Relaxed structures from a DFT study of a Si vacancy near the interface of SiO2 on 4H-SiC(11-20)

They can include metastable forms and reference structures, such as a clean host or a free molecule. Learned potentials proposed many of the starting structures, and made any amorphous part.

A periodic cell (C80H4O57Si105, charge +2), relaxed in r2SCAN:
246
Lattice="10.6618 0 0 0 10.0772 0 0.455 0.5969 26.1351" pbc="T T T"
C 8.102 2.121 0.526
Si 2.801 0.166 0.614
C 2.824 2.088 0.588
C 6.416 9.527 0.615
Si 8.116 0.221 0.708
Si 4.571 5.198 0.721
C 4.549 7.086 0.661
C 10.046 7.229 0.744
Si 6.339 7.632 0.663
Si 1.02 2.643 0.763
Si 6.33 2.732 0.769
C 0.932 4.539 0.786
C 6.336 4.604 0.828
Si 9.92 5.361 0.783
C 1.083 9.522 0.755
Si 1.172 7.678 0.883
Si 9.019 2.738 2.129
Si 0.122 0.181 2.217
Si 5.444 0.159 2.158
Si 3.696 2.678 2.181
C 7.265 7.117 2.237
Si 3.715 7.722 2.245
Si 9.042 7.78 2.23
C 3.671 9.626 2.199
C 9.01 9.667 2.233
C 5.46 2.047 2.268
C 0.118 2.065 2.264
C 3.684 4.562 2.251
C 9.025 4.628 2.276
Si 1.91 5.172 2.288
Si 7.248 5.232 2.316
C 1.978 7.043 2.377
Si 2.796 0.177 3.741
C 2.792 2.069 3.748
C 8.131 2.096 3.727
C 6.353 9.624 3.735
Si 8.123 0.204 3.753
Si 1.01 2.689 3.789
Si 6.35 2.691 3.784
C 1.015 4.571 3.829
C 6.348 4.582 3.841
Si 4.576 5.208 3.787
Si 9.908 5.221 3.804
C 4.606 7.108 3.786
C 9.909 7.123 3.795
Si 1.031 7.728 3.82
Si 6.373 7.741 3.769
C 1.023 9.618 3.769
Si 0.129 0.177 5.301
Si 5.457 0.177 5.279
C 0.125 2.067 5.332
C 5.46 2.071 5.332
Si 3.681 2.692 5.291
Si 9.014 2.7 5.285
C 3.688 4.582 5.338
C 9.017 4.587 5.344
Si 1.913 5.211 5.34
C 7.247 7.112 5.342
Si 3.692 7.734 5.304
Si 9.02 7.743 5.317
C 3.684 9.622 5.301
C 9.008 9.632 5.308
Si 7.241 5.216 5.36
C 1.916 7.106 5.359
Si 2.791 0.177 6.83
Si 8.122 0.18 6.831
C 2.792 2.071 6.846
C 8.118 2.072 6.843
C 6.343 9.625 6.849
Si 1.014 2.693 6.858
Si 6.346 2.698 6.858
C 1.028 4.582 6.889
C 6.348 4.587 6.932
Si 4.571 5.212 6.87
Si 9.914 5.216 6.856
C 4.573 7.107 6.86
C 9.908 7.112 6.872
Si 1.023 7.736 6.867
Si 6.339 7.739 6.851
C 1.015 9.623 6.858
C 5.451 2.087 8.415
C 10.777 2.069 8.41
Si 3.664 2.695 8.382
Si 9.008 2.688 8.37
C 3.704 4.584 8.437
C 9.017 4.576 8.389
Si 1.897 5.214 8.426
C 1.901 7.11 8.425
C 7.249 7.102 8.443
Si 3.682 7.735 8.372
Si 9.019 7.743 8.385
C 3.676 9.621 8.39
C 9.005 9.623 8.387
Si 5.443 10.261 8.367
Si 10.784 10.256 8.383
Si 7.268 5.202 8.455
C 2.764 2.065 9.911
C 8.109 2.06 9.925
Si 0.987 2.698 9.948
Si 9.83 5.205 9.927
C 4.603 7.094 9.925
Si 1.012 7.74 9.948
Si 6.314 7.799 9.874
C 0.992 9.628 9.941
C 6.337 9.644 9.933
Si 2.773 10.25 9.917
Si 8.122 10.253 9.907
Si 6.341 2.646 9.959
C 0.964 4.586 9.97
Si 4.604 5.197 9.981
C 9.858 7.105 9.955
C 6.475 4.605 10.143
Si 3.636 2.679 11.436
C 8.772 4.609 11.446
C 7.24 4.729 11.449
Si 3.691 7.724 11.429
C 5.423 2.069 11.492
C 10.743 2.104 11.519
Si 8.963 2.654 11.467
C 3.665 4.561 11.459
Si 1.896 5.214 11.475
C 1.921 7.107 11.462
Si 9.066 7.8 11.487
C 3.666 9.608 11.46
C 8.986 9.648 11.465
Si 5.418 10.263 11.462
Si 10.778 10.271 11.48
C 6.499 4.606 12.765
C 2.713 2.036 12.913
Si 4.628 5.154 12.935
C 4.701 7.036 12.855
Si 6.414 7.792 12.907
C 8.078 2.048 13.01
Si 6.333 2.662 13.025
C 1.031 4.624 13.023
Si 9.883 5.224 12.96
C 9.926 7.112 12.993
Si 1.076 7.75 13.007
C 0.985 9.624 13.01
C 6.308 9.654 12.976
Si 2.753 10.236 12.998
Si 8.085 10.24 13.014
Si 0.996 2.73 13.073
Si 3.553 2.603 14.429
Si 7.335 5.3 14.371
C 7.283 7.156 14.425
Si 3.886 7.677 14.381
Si 8.973 2.728 14.466
C 3.746 4.501 14.535
C 9.046 4.604 14.476
C 2.094 7.205 14.506
Si 9.032 7.71 14.54
C 3.725 9.522 14.479
C 8.99 9.562 14.484
Si 10.704 10.22 14.531
C 10.716 2.037 14.601
C 5.35 2.061 14.573
Si 1.987 5.331 14.571
Si 5.45 10.223 14.586
H 8.505 9.932 15.396
H 2.852 2.109 15.629
O 6.415 4.943 15.651
O 4.782 7.24 15.703
O 0.97 5.051 15.803
O 9.709 6.922 15.842
O 3.089 9.451 15.809
O 6.217 9.45 15.812
O 5.422 2.67 15.894
Si 10.025 5.311 15.924
O 0.585 9.451 15.857
O 8.438 2.346 15.974
O 0.326 2.435 16.001
Si 4.974 4.282 15.969
Si 6.309 7.804 15.957
Si 1.805 8.389 15.977
Si 9.673 2.801 16.971
O 9.599 4.428 17.215
O 1.662 7.568 17.337
O 4.417 4.663 17.407
O 6.985 7.437 17.376
O 9.672 2.057 18.355
Si 7.177 8.071 18.899
O 8.605 8.845 18.947
Si 4.564 4.307 18.988
Si 1.718 7.784 18.952
O 5.851 8.977 19.076
O 3.278 8.097 19.197
O 3.915 2.879 19.262
O 6.131 4.284 19.346
O 0.603 8.899 19.316
O 3.838 10.484 19.587
O 1.41 6.459 19.83
Si 4.425 9.028 19.836
Si 9.319 2.097 19.939
O 3.793 5.397 19.865
Si 9.82 9.185 19.995
O 7.211 7.035 20.125
Si 3.312 1.752 20.23
O 7.769 2.433 20.17
O 1.707 1.917 20.25
O 9.677 0.635 20.464
O 10.192 3.189 20.735
Si 6.879 3.679 20.656
Si 2.493 5.698 20.783
Si 1.021 2.946 21.298
O 1.816 4.353 21.345
O 7.747 4.846 21.337
O 9.715 8.376 21.378
O 4.611 8.639 21.39
Si 7.182 6.331 21.59
O 5.796 3.244 21.747
O 3.714 1.795 21.791
O 3.022 6.609 22.018
O 5.661 6.351 22.155
Si 4.417 7.366 22.375
Si 4.994 2.206 22.668
O 8.107 6.992 22.738
O 1.028 2.3 22.792
Si 8.986 8.344 22.816
O 5.892 0.919 22.985
O 7.992 9.574 23.131
Si 7.186 0.657 23.917
O 8.069 2.023 23.934
O 4.414 7.897 23.901
O 4.534 2.902 24.041
O 10.039 3.771 24.047
O 10.132 8.275 23.965
Si 0.858 3.135 24.162
O 2.219 4.031 24.35
O 7.584 4.562 24.446
Si 8.641 3.304 24.739
Si 3.638 3.675 25.118
Si 3.963 8.354 25.37
Si 10.302 8.981 25.399
O 6.473 10.466 25.383
O 4.319 5.1 25.541
Si 7.769 5.797 25.509
O 7.453 7.422 25.478
O 0.972 9.954 25.529
O 3.872 9.993 25.483
O 9.153 10.117 25.53
O 0.758 2.455 25.639
O 9.378 5.649 25.687
O 2.478 7.743 25.709
H 6.007 2.881 25.75
H 1.914 5.535 26.05

A periodic cell (C80H4O57Si105, charge +2), relaxed in r2SCAN:
246
Lattice="10.6618 0 0 0 10.0772 0 0.455 0.5969 26.1351" pbc="T T T"
C 8.109 2.128 0.518
Si 2.809 0.173 0.611
C 2.83 2.094 0.587
Si 6.347 7.64 0.65
C 6.424 9.535 0.607
Si 8.125 0.228 0.7
Si 4.578 5.204 0.711
C 4.557 7.093 0.654
C 10.055 7.237 0.733
C 1.091 9.53 0.748
Si 1.027 2.651 0.763
Si 6.337 2.739 0.763
C 0.941 4.547 0.776
C 6.343 4.611 0.815
Si 9.929 5.369 0.771
Si 1.18 7.686 0.876
Si 9.028 2.746 2.122
Si 0.131 0.189 2.211
Si 5.454 0.168 2.15
Si 3.705 2.686 2.179
C 3.693 4.57 2.242
C 7.276 7.125 2.217
Si 3.724 7.73 2.238
Si 9.052 7.789 2.218
C 3.681 9.634 2.192
C 9.02 9.675 2.223
C 0.127 2.073 2.262
C 5.469 2.056 2.261
C 9.035 4.637 2.264
Si 1.92 5.181 2.279
Si 7.258 5.241 2.3
C 1.989 7.051 2.367
Si 2.807 0.185 3.737
Si 8.134 0.213 3.744
C 2.803 2.078 3.745
C 8.142 2.105 3.719
Si 6.384 7.751 3.749
C 6.363 9.634 3.724
Si 1.021 2.697 3.785
Si 6.36 2.699 3.778
C 1.027 4.579 3.82
C 6.358 4.589 3.822
Si 4.586 5.218 3.776
Si 9.921 5.231 3.79
C 4.618 7.117 3.774
C 9.922 7.132 3.778
Si 1.043 7.738 3.81
C 1.034 9.627 3.761
Si 0.142 0.185 5.295
Si 5.469 0.187 5.273
C 0.138 2.077 5.328
C 5.471 2.08 5.327
Si 3.693 2.701 5.288
Si 9.026 2.709 5.277
C 3.701 4.591 5.329
C 9.031 4.596 5.33
Si 1.928 5.221 5.329
Si 7.257 5.23 5.329
C 1.931 7.116 5.346
C 7.26 7.124 5.307
Si 3.706 7.743 5.295
Si 9.032 7.753 5.299
C 3.695 9.631 5.293
C 9.021 9.642 5.297
Si 2.807 0.186 6.827
Si 8.133 0.19 6.823
C 2.81 2.082 6.846
C 8.131 2.082 6.834
Si 9.936 5.226 6.837
C 4.593 7.118 6.845
C 9.925 7.121 6.849
Si 6.361 7.753 6.819
C 6.354 9.641 6.837
Si 1.03 2.7 6.855
Si 6.357 2.699 6.858
C 1.048 4.59 6.882
C 6.359 4.589 6.895
Si 4.586 5.226 6.858
Si 1.04 7.745 6.855
C 1.029 9.632 6.851
C 5.476 2.104 8.436
C 10.788 2.077 8.404
Si 3.687 2.699 8.387
Si 9.018 2.693 8.363
C 3.733 4.59 8.437
C 9.037 4.587 8.38
Si 1.936 5.225 8.409
Si 7.295 5.251 8.362
C 1.93 7.119 8.402
C 7.263 7.123 8.361
Si 3.7 7.743 8.363
Si 9.038 7.757 8.363
C 3.692 9.631 8.383
C 9.018 9.635 8.376
Si 5.468 10.263 8.38
Si 10.796 10.262 8.377
C 2.77 2.059 9.912
C 8.115 2.059 9.911
Si 0.991 2.69 9.947
Si 9.922 5.247 9.869
C 4.591 7.112 9.906
C 9.939 7.12 9.907
Si 1.047 7.746 9.924
Si 6.359 7.711 9.88
C 1.005 9.636 9.939
C 6.352 9.603 9.93
Si 2.785 10.243 9.913
Si 8.121 10.243 9.903
Si 6.381 2.721 9.975
C 1.018 4.58 9.961
Si 4.633 5.241 9.971
C 6.512 4.683 10.118
C 7.479 5.363 11.067
Si 3.636 2.658 11.436
Si 8.921 2.727 11.436
C 8.8 4.684 11.397
C 7.329 6.87 11.35
Si 3.706 7.694 11.432
Si 9.069 7.716 11.446
C 5.426 2.079 11.504
C 10.704 2.111 11.515
C 3.713 4.537 11.481
Si 1.917 5.212 11.486
C 1.93 7.1 11.466
C 3.675 9.59 11.465
C 8.975 9.606 11.455
Si 5.438 10.227 11.453
Si 10.753 10.263 11.47
C 2.692 2.017 12.913
Si 9.872 5.264 12.933
C 4.67 6.941 12.908
Si 6.394 7.623 12.915
C 8.008 2.086 12.989
C 1.013 4.614 13.025
C 9.941 7.124 13.005
Si 1.07 7.74 13.013
C 6.305 9.547 12.96
C 0.972 9.614 13.006
Si 2.74 10.211 12.986
Si 8.052 10.213 12.979
Si 0.967 2.715 13.059
Si 6.233 2.664 13.091
Si 4.561 5.061 13.058
Si 8.932 2.704 14.444
C 8.98 4.587 14.436
Si 3.851 7.623 14.408
Si 3.489 2.533 14.464
C 7.241 7.113 14.493
C 2.061 7.174 14.528
Si 9.009 7.699 14.527
C 3.701 9.473 14.466
C 8.952 9.556 14.473
Si 10.678 10.201 14.518
C 5.286 1.992 14.611
C 10.674 2.023 14.589
C 3.668 4.435 14.622
Si 1.934 5.306 14.592
Si 7.293 5.293 14.599
Si 5.431 10.152 14.57
H 8.471 9.931 15.384
H 2.78 2.014 15.647
O 4.746 7.208 15.742
O 6.37 4.896 15.84
O 0.901 5.018 15.809
O 9.671 6.908 15.843
O 3.064 9.422 15.797
O 6.186 9.421 15.828
O 5.38 2.604 15.933
Si 9.971 5.301 15.924
O 0.553 9.435 15.851
O 8.384 2.332 15.951
O 10.931 2.415 15.997
Si 4.905 4.2 16.047
Si 6.265 7.785 16.005
Si 1.771 8.369 15.979
Si 9.612 2.778 16.958
O 9.512 4.41 17.192
O 1.629 7.553 17.344
O 6.951 7.421 17.416
O 4.318 4.597 17.465
O 9.614 2.05 18.35
Si 7.16 8.072 18.929
Si 4.533 4.27 19.043
Si 1.712 7.767 18.957
O 8.598 8.827 18.954
O 5.841 8.995 19.095
O 3.286 8.046 19.177
O 3.934 2.825 19.323
O 0.607 8.893 19.325
O 6.112 4.283 19.353
O 3.758 10.435 19.609
O 1.395 6.452 19.848
Si 4.403 9.001 19.84
Si 9.286 2.083 19.942
O 3.763 5.355 19.921
Si 9.818 9.172 19.998
O 7.738 2.418 20.186
O 7.185 7.04 20.155
Si 3.284 1.712 20.271
O 1.686 1.921 20.268
O 9.665 0.624 20.457
O 10.162 3.177 20.732
Si 6.854 3.672 20.667
Si 2.46 5.688 20.821
Si 0.985 2.94 21.314
O 7.727 4.835 21.346
O 1.761 4.355 21.381
O 9.714 8.361 21.378
O 4.596 8.609 21.389
Si 7.167 6.321 21.613
O 5.755 3.241 21.742
O 3.696 1.745 21.828
O 3 6.6 22.049
O 5.647 6.331 22.178
Si 4.404 7.35 22.39
Si 4.985 2.189 22.678
O 8.103 6.986 22.749
O 1.003 2.283 22.801
Si 8.987 8.337 22.819
O 5.909 0.917 22.976
O 8.001 9.574 23.124
Si 7.201 0.661 23.912
O 8.082 2.029 23.922
O 4.419 7.904 23.903
O 10.046 3.783 24.048
O 10.14 8.276 23.961
O 4.54 2.889 24.051
Si 0.859 3.133 24.166
O 2.227 4.021 24.339
O 7.591 4.567 24.436
Si 8.647 3.31 24.734
Si 3.643 3.674 25.119
Si 3.969 8.364 25.37
Si 10.311 8.989 25.393
O 6.482 10.477 25.375
O 4.323 5.103 25.532
Si 7.774 5.805 25.497
O 7.455 7.429 25.462
O 0.979 9.964 25.522
O 3.881 10.003 25.479
O 9.159 10.123 25.52
O 0.76 2.461 25.644
H 6.015 2.886 25.744
O 9.383 5.661 25.677
O 2.483 7.752 25.702
H 1.924 5.539 26.04

A periodic cell (C80H4O57Si105), relaxed in r2SCAN:
246
Lattice="10.6618 0 0 0 10.0772 0 0.455 0.5969 26.1351" pbc="T T T"
C 8.102 2.119 0.52
Si 2.803 0.161 0.619
C 2.822 2.084 0.585
C 6.417 9.524 0.612
Si 8.118 0.217 0.71
Si 4.57 5.194 0.717
C 4.55 7.083 0.657
C 10.049 7.227 0.738
Si 6.342 7.629 0.659
Si 1.018 2.639 0.767
Si 6.329 2.729 0.766
C 0.932 4.536 0.775
C 6.336 4.601 0.813
Si 9.92 5.358 0.781
C 1.085 9.519 0.754
Si 1.173 7.675 0.885
Si 9.019 2.735 2.135
Si 0.125 0.177 2.222
Si 5.447 0.155 2.16
Si 3.696 2.674 2.184
C 3.683 4.558 2.238
C 7.269 7.113 2.218
Si 3.718 7.718 2.248
Si 9.045 7.777 2.231
C 3.673 9.622 2.193
C 9.013 9.664 2.226
C 5.46 2.044 2.256
C 0.118 2.061 2.26
C 9.026 4.626 2.265
Si 1.91 5.168 2.285
Si 7.248 5.23 2.305
C 1.981 7.039 2.369
Si 2.8 0.172 3.747
C 2.793 2.065 3.74
C 8.132 2.094 3.719
C 6.356 9.621 3.723
Si 8.126 0.201 3.757
Si 1.01 2.686 3.793
Si 6.349 2.687 3.782
C 1.016 4.568 3.815
C 6.347 4.577 3.812
Si 4.576 5.205 3.781
Si 9.909 5.219 3.803
C 4.611 7.104 3.774
C 9.914 7.121 3.781
Si 1.035 7.725 3.821
Si 6.378 7.737 3.762
C 1.026 9.615 3.763
Si 0.132 0.175 5.308
Si 5.464 0.17 5.285
C 0.126 2.065 5.325
C 5.462 2.064 5.316
Si 3.683 2.688 5.294
Si 9.014 2.699 5.293
C 3.687 4.579 5.318
C 9.018 4.586 5.329
Si 1.911 5.209 5.337
Si 7.245 5.214 5.335
C 1.922 7.105 5.346
C 7.254 7.109 5.306
Si 3.7 7.728 5.309
Si 9.024 7.741 5.315
C 3.688 9.617 5.292
C 9.012 9.632 5.299
Si 2.797 0.171 6.838
Si 8.127 0.179 6.842
C 2.791 2.066 6.834
C 8.124 2.073 6.84
C 4.587 7.103 6.843
Si 6.362 7.727 6.842
C 6.353 9.615 6.83
Si 1.013 2.694 6.864
Si 6.346 2.69 6.86
C 1.018 4.582 6.868
C 6.353 4.579 6.869
Si 4.579 5.209 6.859
Si 9.906 5.218 6.861
C 9.914 7.115 6.852
Si 1.029 7.735 6.868
C 1.018 9.623 6.851
C 5.447 2.048 8.386
C 10.783 2.075 8.409
Si 3.675 2.688 8.379
Si 9.007 2.7 8.391
C 3.678 4.575 8.388
C 9.022 4.587 8.395
Si 1.909 5.218 8.399
Si 7.256 5.218 8.425
C 1.923 7.112 8.397
C 7.256 7.105 8.376
Si 3.699 7.725 8.379
Si 9.028 7.741 8.389
C 3.682 9.612 8.379
C 9.013 9.628 8.382
Si 5.457 10.238 8.374
Si 10.79 10.259 8.394
C 6.25 4.5 9.807
C 2.779 2.061 9.908
C 8.111 2.071 9.929
C 1.035 4.589 9.937
Si 4.568 5.207 9.95
Si 9.912 5.242 9.915
C 4.591 7.096 9.906
C 9.941 7.125 9.913
Si 1.042 7.742 9.933
Si 6.375 7.705 9.913
C 1.016 9.634 9.936
C 6.344 9.616 9.92
Si 2.792 10.246 9.921
Si 8.123 10.25 9.926
Si 1.006 2.705 9.953
Si 6.334 2.676 9.957
Si 3.657 2.678 11.44
C 7.326 7.276 11.435
Si 3.706 7.71 11.435
C 5.425 2.042 11.485
C 10.763 2.109 11.521
Si 8.962 2.724 11.47
C 3.671 4.557 11.468
C 9.2 4.573 11.458
Si 1.915 5.216 11.487
C 1.929 7.11 11.467
Si 9.08 7.732 11.463
C 3.673 9.598 11.461
C 9.023 9.643 11.459
Si 5.438 10.234 11.461
Si 10.787 10.274 11.482
C 2.727 2.037 12.924
C 4.651 7.026 12.903
C 8.07 2.047 13.002
Si 6.31 2.666 13.026
Si 4.581 5.149 12.997
Si 9.945 5.259 12.988
C 9.969 7.132 13.02
Si 6.394 7.706 12.957
Si 1.08 7.754 13.022
C 1.002 9.631 13.02
C 6.306 9.624 12.997
Si 2.767 10.235 12.998
Si 8.086 10.225 12.989
Si 1.006 2.741 13.075
C 1.086 4.634 13.073
C 6.259 4.466 13.166
Si 8.96 2.74 14.446
Si 3.865 7.67 14.406
Si 3.542 2.6 14.452
C 9.033 4.616 14.483
Si 7.284 5.287 14.479
C 7.264 7.145 14.505
C 2.079 7.214 14.544
Si 9.018 7.707 14.537
C 3.724 9.518 14.491
C 8.984 9.562 14.477
Si 10.694 10.224 14.523
C 5.324 2.016 14.618
C 10.707 2.043 14.595
C 3.707 4.494 14.613
Si 1.982 5.337 14.625
Si 5.459 10.199 14.6
H 8.491 9.943 15.379
H 2.84 2.089 15.647
O 4.759 7.247 15.745
O 0.946 5.071 15.85
O 3.065 9.485 15.814
O 5.483 2.685 15.889
O 6.45 5.001 15.875
Si 9.998 5.32 15.929
O 9.692 6.932 15.867
O 6.207 9.44 15.853
O 0.564 9.475 15.875
O 8.431 2.345 15.967
O 0.318 2.44 16.004
Si 4.996 4.287 15.995
Si 6.301 7.791 15.982
Si 1.786 8.415 15.97
Si 9.66 2.809 16.951
O 9.579 4.429 17.231
O 4.368 4.61 17.435
O 6.944 7.457 17.439
O 1.662 7.608 17.354
O 9.653 2.062 18.348
Si 7.171 8.104 18.923
Si 4.561 4.274 18.995
Si 1.735 7.786 18.954
O 8.614 8.856 18.974
O 5.865 9.042 19.145
O 3.313 8.03 19.221
O 3.994 2.811 19.291
O 6.128 4.306 19.366
O 0.636 8.911 19.36
O 3.727 10.427 19.622
O 1.405 6.462 19.837
Si 9.31 2.102 19.924
O 3.761 5.321 19.904
Si 4.416 9.015 19.857
Si 9.838 9.197 20.005
Si 3.302 1.736 20.247
O 1.709 1.974 20.25
O 7.76 2.431 20.184
O 7.201 7.069 20.158
O 9.691 0.65 20.47
O 10.17 3.199 20.735
Si 6.875 3.685 20.663
Si 2.473 5.696 20.798
Si 0.994 2.967 21.308
O 7.745 4.852 21.344
O 1.759 4.386 21.399
O 9.726 8.386 21.39
O 4.607 8.637 21.416
Si 7.18 6.337 21.601
O 3.714 1.776 21.807
O 5.795 3.248 21.76
O 3.02 6.606 22.027
O 5.66 6.344 22.174
Si 4.415 7.359 22.389
Si 4.996 2.202 22.673
O 8.113 6.992 22.747
O 1.013 2.293 22.79
Si 8.99 8.345 22.821
O 5.903 0.919 22.982
O 7.995 9.575 23.129
Si 7.195 0.659 23.919
O 8.078 2.025 23.926
O 4.415 7.89 23.911
O 4.534 2.892 24.046
O 10.042 3.773 24.047
O 10.137 8.277 23.968
Si 0.859 3.13 24.164
O 2.225 4.02 24.34
O 7.591 4.561 24.434
Si 8.644 3.303 24.744
Si 3.638 3.667 25.124
Si 3.964 8.352 25.379
Si 10.304 8.981 25.405
O 6.476 10.471 25.378
O 4.318 5.096 25.53
Si 7.768 5.797 25.502
O 7.448 7.421 25.464
O 0.97 9.957 25.526
O 3.873 9.992 25.48
O 9.15 10.116 25.524
O 0.759 2.452 25.636
H 6.014 2.885 25.739
O 9.377 5.654 25.678
O 2.474 7.745 25.703
H 1.913 5.53 26.039

A periodic cell (C80H4O57Si105, charge +1, net moment 1 μB), relaxed in r2SCAN:
246
Lattice="10.6618 0 0 0 10.0772 0 0.455 0.5969 26.1351" pbc="T T T"
C 8.1 2.122 0.515
Si 2.801 0.166 0.613
C 2.821 2.087 0.58
C 6.415 9.528 0.608
Si 8.116 0.221 0.704
Si 4.568 5.198 0.71
C 4.549 7.087 0.655
C 10.047 7.231 0.735
Si 6.34 7.633 0.652
Si 1.017 2.644 0.762
Si 6.327 2.733 0.758
C 0.93 4.54 0.771
C 6.333 4.605 0.805
Si 9.918 5.362 0.773
C 1.083 9.523 0.75
Si 1.171 7.679 0.881
Si 9.018 2.739 2.126
Si 0.122 0.182 2.216
Si 5.444 0.16 2.152
Si 3.695 2.678 2.176
C 3.681 4.562 2.233
C 7.266 7.117 2.214
Si 3.715 7.722 2.242
Si 9.043 7.781 2.224
C 3.671 9.626 2.191
C 9.011 9.668 2.223
C 5.459 2.047 2.251
C 0.116 2.066 2.258
C 9.024 4.63 2.26
Si 1.908 5.172 2.278
Si 7.246 5.233 2.294
C 1.979 7.043 2.367
Si 2.797 0.177 3.739
Si 8.124 0.205 3.749
C 2.791 2.069 3.736
C 8.13 2.098 3.716
C 6.354 9.625 3.719
Si 1.009 2.69 3.786
Si 6.348 2.691 3.772
C 1.013 4.571 3.812
C 6.345 4.581 3.803
Si 4.574 5.209 3.771
Si 9.907 5.223 3.795
C 4.608 7.108 3.771
C 9.912 7.125 3.778
Si 1.032 7.729 3.815
Si 6.376 7.742 3.753
C 1.024 9.619 3.76
Si 0.13 0.178 5.3
Si 5.461 0.176 5.274
C 0.124 2.068 5.323
C 5.46 2.068 5.311
Si 3.681 2.692 5.283
Si 9.014 2.703 5.283
C 3.683 4.582 5.313
C 9.015 4.59 5.325
Si 1.909 5.213 5.328
Si 7.241 5.219 5.318
C 1.919 7.108 5.345
C 7.251 7.114 5.302
Si 3.696 7.733 5.3
Si 9.021 7.744 5.306
C 3.686 9.622 5.289
C 9.01 9.635 5.297
Si 2.795 0.176 6.828
Si 8.126 0.182 6.833
C 2.791 2.07 6.832
C 8.124 2.076 6.838
Si 6.347 2.696 6.844
Si 4.575 5.214 6.845
C 4.583 7.109 6.841
Si 6.357 7.735 6.829
C 1.017 9.626 6.849
C 6.35 9.622 6.827
Si 1.013 2.696 6.855
C 1.015 4.584 6.867
C 6.35 4.584 6.853
Si 9.905 5.22 6.85
C 9.911 7.117 6.851
Si 1.025 7.738 6.86
C 5.451 2.061 8.386
C 10.784 2.075 8.408
Si 3.675 2.694 8.367
Si 9.01 2.701 8.38
C 3.674 4.581 8.383
C 9.019 4.588 8.393
Si 1.906 5.218 8.392
Si 7.255 5.228 8.384
C 1.916 7.112 8.398
C 7.251 7.113 8.37
Si 3.69 7.732 8.367
Si 9.025 7.742 8.38
C 3.681 9.619 8.377
C 9.013 9.629 8.382
Si 5.456 10.246 8.364
Si 10.79 10.259 8.386
C 6.254 4.522 9.777
C 2.783 2.065 9.906
C 8.116 2.069 9.931
Si 1.008 2.701 9.946
Si 6.345 2.681 9.931
C 1.032 4.587 9.946
Si 4.56 5.222 9.927
Si 9.91 5.23 9.909
C 4.582 7.107 9.904
C 9.93 7.116 9.918
Si 1.037 7.738 9.928
Si 6.358 7.719 9.891
C 1.015 9.63 9.936
C 6.343 9.623 9.918
Si 2.791 10.248 9.914
Si 8.124 10.247 9.917
Si 3.658 2.688 11.427
C 7.292 7.297 11.436
Si 3.702 7.719 11.432
C 5.43 2.054 11.48
C 10.774 2.087 11.522
Si 8.986 2.692 11.464
C 9.221 4.53 11.476
C 3.686 4.568 11.469
Si 1.918 5.22 11.485
C 1.929 7.113 11.471
Si 9.083 7.729 11.461
C 3.677 9.607 11.467
C 9.018 9.631 11.461
Si 5.442 10.236 11.456
Si 10.793 10.264 11.478
C 2.735 2.046 12.92
C 4.65 7.038 12.915
C 8.077 2.036 13.015
Si 6.344 2.673 12.972
Si 4.575 5.167 12.999
Si 9.959 5.249 13.005
C 9.964 7.124 13.024
Si 6.387 7.715 12.979
Si 1.081 7.757 13.022
C 1.007 9.631 13.024
C 6.311 9.629 13.005
Si 2.77 10.244 12.996
Si 8.098 10.214 12.995
Si 1.007 2.74 13.07
C 1.097 4.636 13.08
C 6.257 4.457 13.235
Si 3.516 2.634 14.441
Si 3.874 7.679 14.425
Si 8.972 2.738 14.46
C 9.043 4.614 14.502
Si 7.304 5.287 14.535
C 7.265 7.139 14.524
Si 9.026 7.702 14.548
C 3.727 9.551 14.515
C 8.991 9.557 14.485
Si 10.7 10.225 14.526
C 10.716 2.044 14.595
C 3.719 4.507 14.626
Si 1.985 5.35 14.628
C 2.087 7.233 14.551
Si 5.498 10.186 14.609
C 5.304 2.026 14.695
H 8.504 9.941 15.389
H 2.843 2.109 15.648
O 4.766 7.252 15.76
O 3.072 9.503 15.817
O 5.505 2.672 15.898
O 6.452 4.963 15.91
O 0.963 5.079 15.858
O 9.703 6.929 15.875
O 6.226 9.438 15.867
O 0.572 9.489 15.882
O 8.442 2.341 15.976
O 0.328 2.446 15.999
Si 4.974 4.31 16.03
Si 10.014 5.319 15.951
Si 6.313 7.788 16.011
Si 1.787 8.426 15.989
Si 9.674 2.8 16.967
O 9.594 4.421 17.242
O 1.669 7.612 17.36
O 4.333 4.596 17.455
O 6.954 7.44 17.454
O 9.672 2.045 18.353
Si 7.172 8.098 18.945
Si 4.547 4.266 19.028
Si 1.735 7.787 18.971
O 8.614 8.848 18.976
O 5.861 9.035 19.134
O 3.314 8.028 19.221
O 3.984 2.802 19.3
O 6.121 4.305 19.357
O 0.632 8.911 19.36
O 3.728 10.422 19.626
O 1.401 6.46 19.843
Si 9.31 2.094 19.93
O 3.753 5.323 19.92
Si 4.418 9.01 19.864
Si 9.835 9.189 20.015
O 7.757 2.434 20.156
O 7.193 7.066 20.174
Si 3.294 1.725 20.262
O 1.702 1.967 20.254
O 9.68 0.641 20.479
O 10.166 3.193 20.737
Si 6.873 3.68 20.656
Si 2.462 5.695 20.816
Si 0.989 2.96 21.316
O 7.74 4.844 21.342
O 1.75 4.381 21.404
O 9.722 8.371 21.391
O 4.617 8.625 21.416
Si 7.175 6.326 21.617
O 5.784 3.235 21.738
O 3.705 1.766 21.818
O 3.012 6.61 22.037
O 5.653 6.33 22.183
Si 4.414 7.353 22.397
Si 4.995 2.198 22.673
O 1.007 2.284 22.794
O 8.111 6.983 22.757
Si 8.988 8.338 22.826
O 5.904 0.917 22.978
O 7.994 9.57 23.125
Si 7.196 0.658 23.916
O 8.078 2.025 23.92
O 4.419 7.893 23.913
O 4.541 2.901 24.041
O 10.041 3.775 24.043
O 10.138 8.275 23.967
Si 0.855 3.129 24.164
O 2.223 4.016 24.335
O 7.588 4.562 24.428
Si 8.642 3.305 24.736
Si 3.638 3.67 25.118
Si 3.962 8.358 25.378
Si 10.303 8.985 25.402
O 6.475 10.473 25.374
O 4.313 5.101 25.526
Si 7.765 5.8 25.493
O 7.446 7.425 25.459
O 0.969 9.96 25.524
O 3.872 9.997 25.477
O 9.149 10.119 25.52
O 0.754 2.454 25.638
H 6.011 2.884 25.734
O 9.375 5.657 25.672
O 2.473 7.748 25.701
H 1.912 5.533 26.035
